DFT results

MoWRe₂S₄Te₄ (space group Cm)
functional: vdW-DF-cx
remark: doubtful: it includes the strain energy of another functional's geometry
energy of mixing from MoReS2Te2 and WReS2Te2 in the Cm structure: 0.694 meV/atom